First-principles data

formula & symmetry & system & functional & result \\
\hline
Na$_{2}$PbGeSe$_{4}$ & No. 8 & +2.25% biaxial strain in (010), no Poisson relaxation & DFT-PBEsol & strain-induced change in total energy 4.779 meV per atom; average in-plane stress (tensile positive) 1.166 GPa \\
Rb$_{2}$Ca$_{2}$SbBi & No. 99 & -1.5% [100] uniaxial strain & DFT-r2SCAN & strain-induced change in total energy 0.986 meV per atom; uniaxial normal stress (compression negative) -0.500 GPa \\
h-TiAl$_{2}$ & - & under +6.75% shear between [100] and [001] & EAM (force field) & strain-induced change in total energy 18.00 meV per atom; shear stress component 5.123 GPa \\
SnC (tin monocarbide) & No. 156 & +1.6% biaxial strain parallel to (0001) & MACE-MPA-0 (machine-learned potential) & strain-induced change in total energy 6.051 meV per atom; average in-plane stress (tensile positive) 3.534 GPa \\